Calculated properties

We ran DFT (PBEsol) on Cs2CdGeS4 (I-4) and found that its elastic Debye temperature is 172.2 K.
When RePt3 (I4/mmm) is calculated with HSE06 hybrid DFT, the elastic Debye temperature is 363.6 K.
When Y2SSeH2 (P-3m1) is calculated with vdW-DF3-opt2, the elastic Debye temperature is 489.4 K.
When Zr3SiSe (Cmcm) is calculated with DFT (PBEsol), the elastic Debye temperature is 351.1 K.
When PoGa2S4 (I4/m) is calculated with DFT (PBEsol), the elastic Debye temperature is 233.9 K.
We ran DFT (PBEsol) on MgHfZrPd (P4mm) and found that its elastic Debye temperature is 284.4 K.
When W2Mn3CoGa2 (I4mm) is calculated with MACE-MPA-0 (machine-learned potential), the elastic Debye temperature is 356.3 K.
We ran DFT (PBEsol) on MgCd3HgTe5 (R3m) and found that its elastic Debye temperature is 157.3 K.
When ZrSc3Au4 (I4mm) is calculated with MACE-MPA-0 (machine-learned potential), the elastic Debye temperature is 228.3 K.
When Cs2SrSnTe4 (I-42m) is calculated with DFT (PBEsol), the elastic Debye temperature is 93.65 K.
When MoIr2Al (P4/mmm) is calculated with DFT (PBEsol), the elastic Debye temperature is 460.2 K.
We ran HISS+SOC on Mg2CdHgTe4 (I-4) and found that its elastic Debye temperature is 173.4 K.